First-principles data

Within CAM-B3LYP, BeAg2TiSe4 [I-4] (P = 3 GPa) (remark: without LO-TO splitting) is found to have a maximum zone-center phonon frequency (no LO-TO splitting) of 470 cm^-1. Sb2GeO5 [Cmc21] was studied in DFT (r2SCAN), where its ρ_calc equals 5.729 g/cm³, its mean nearest-neighbour distance equals 1.865 Å, its cell parameter a equals 16.58 Å, its lattice parameter b equals 5.124 Å, its unit-cell edge length c equals 5.408 Å and its mean interatomic distance between antimony and its 6 nearest neighbouring atoms equals 2.376 Å. Within DFT (PBEsol), Zn2SnO4 [I-42d] is found to have a V/N of 12.5 Å3/atom. Within hybrid DFT (HSE06), Sc2YAl2N5 [R3m] (+3% biaxial strain in the (0001) plane) is found to have an ε⊥ (normal to the (0001) plane) of -1.093 %.